DFT results

formula	space group	case	method	remark	result
HfSeTe	P3m1	P = 3 GPa	optB88-vdW	-	volume 27 Å3/atom
LaCo2SnSi	I4mm	on the lattice of LaCo2SiGe	PBEsol	-	electronic density of states near the Fermi level (within about 0.2 eV) 0.690 states/eV per atom
Cs₃RbAs₄H₄	P1	-	PBEsol	doubtful: it relaxed to a cell whose proportions differ from the given one's by over 8%	calculated bandgap 0.4 eV
NaH₂I	Pmmn	-	HSE06	-	calculated Eg (direct) 5.033 eV